Ga2Se2Te [R-3m]
functional: LDA
E_f: -0.34 eV per atom

Ca4S6ScY [C2/m, no. 12]
functional: GGA-PBEsol
E_f: -2.15 eV per atom